DFT results

1. CaGe2InRu [Pbcm]: r²SCAN magnetic moment 0.00 μB per atom
2. InSnTe [R-3m]: r2SCAN+rVV10 magnetic moment 0.00 μB per atom